DFT results

We ran r2SCAN on Sn at the Σ5 (001) twist grain boundary in fcc Rh (substituting on the most compressed Rh site, one solute atom per 0.72 nm²) (remark: this method missed its lab check) and found that its solute segregation energy, referenced to a substitutional site in bulk Rh (negative values favour segregation) is 0.14 eV.